Compound; Space group; Case; Method; Remark; Surface energy [J/m2]; experiment
(100) SrAuZn2Sn surface; I4mm; 8.9 Å thick layer; GGA-PBEsol; -; 0.9; -
(101) VW4Si3 surface; I4/mcm; 4.3 Å thick layer; HISS; doubtful: it includes the strain energy of another functional's geometry; 2.4; -
(110) MgRuIn2 surface; Cmcm; 9.7 Å thick layer; r²SCAN+rVV10; doubtful: it includes the strain energy of another functional's geometry; 1.4; -
(11-20) Sc4Pt2CuZn surface; R-3m; 11.5 Å thick layer; r²SCAN+SOC; doubtful: it includes the strain energy of another functional's geometry; 1.4; -
Y3C; R-3m; (11-20) surface, 5.3 Å film; rMS-RPBEl; doubtful: it includes the strain energy of another functional's geometry; 1.2; -
Y3PdCu2; P4/mmm; (110) surface, 7.3 Å film; r2SCAN meta-GGA; -; 1.2; -
(010) SrNiF4 surface; Cmc2_1; 21.5 Å thick layer; GGA-PBEsol; not the ground state; 0.4; -
(101) AcZnAsO surface; P4/nmm; 7.6 Å thick layer; HSE06 hybrid DFT; -; 0.8; -
BaPbHgO2Br2; Cm; (010) surface, 8.2 Å film; MACE-MPA-0+D3(BJ) (machine-learned potential); -; 0.5; -
(111) L12 VCo3 surface; -; 6.0 Å thick layer; MEAM (force field); -; 2.2; -
(100) Sc4FeCo3 surface; I4/mmm; 10.8 Å thick layer; HISS; doubtful: it includes the strain energy of another functional's geometry; -0.5; -
VHf2TaC4; R-3m; (11-20) surface, 6.3 Å film; GGA-PBEsol; -; 3.5; -
Hf4ZrC2N3; I4mm; (110) surface, 6.8 Å film; PET-OMat-S (machine-learned potential); -; 1.3; -
(010) Mg4La2PtCu surface; Amm2; 10.8 Å thick layer; mBEEF; doubtful: it includes the strain energy of another functional's geometry; 1.0; -
(10-11) SrAs2O6 surface; P6_3/mcm; 7.9 Å thick layer; r2SCAN meta-GGA; -; 0.8; -
Ir2BiO6; P-31m; (11-20) surface, 10.6 Å film; GGA-PBEsol; "not the ground state; doubtful"; 1.3; -
(100) K3H2F surface; Immm; 7.7 Å thick layer; SevenNet-l3i5 (machine-learned potential); -; 0.4; -
Li5ReN4; Pmmn; (010) surface, 6.7 Å film; GGA-PBEsol; -; 1.0; -
(100) BeZnGe2As4 surface; I-42m; 13.8 Å thick layer; optPBE-vdW; doubtful: it includes the strain energy of another functional's geometry; 0.9; -
Cu; R-3m; (10-11) surface, 10.8 Å film; DFT-LDA; doubtful: it includes the strain energy of another functional's geometry; 1.8; Cu (Fm-3m): mean surface energy 1.72 J/m² (at melting point)
(11-20) KMnSbI6 surface; P312; 11.3 Å thick layer; r2SCAN meta-GGA; -; 0.1; -
(100) InAl2As3 surface; Cmc2_1; 12.3 Å thick layer; HSE12s; doubtful: it includes the strain energy of another functional's geometry; 0.7; -
(11-20) Ra2AsI surface; R-3m; 9.8 Å thick layer; r²SCAN+D3(BJ)-ATM; -; 0.6; -
(110) Heusler TiPd2Sn surface; -; 6.8 Å thick layer; r2SCAN meta-GGA; -; 1.4; -
Ta10W; C2/m; (001) surface, 18.5 Å film; EAM (force field); -; 2.5; -
Ta3Al2; P4/mbm; (100) surface, 6.9 Å film; MACE-MPA-0 (machine-learned potential); -; 2.3; -
(100) AlSnS2 surface; I4/mcm; 3.9 Å thick layer; r2SCAN meta-GGA; -; 0.2; -
Na2Tl3Br5; C2/m; (100) surface, 12.7 Å film; r2SCAN meta-GGA; -; 0.2; -
(110) IrIn3 surface; Pnma; 5.5 Å thick layer; GGA-PBEsol; -; 1.0; -
(110) TaSe4 surface; P4/mcc; 12.5 Å thick layer; HSE06 hybrid DFT; doubtful: it includes the strain energy of another functional's geometry; 0.0; -
Hf2ZnIn; P4/mmm; (110) surface, 6.4 Å film; DFT-LDA; -; 1.8; -
V3Cr5; P4/mmm; (110) surface, 4.0 Å film; r2SCAN meta-GGA; -; 3.3; -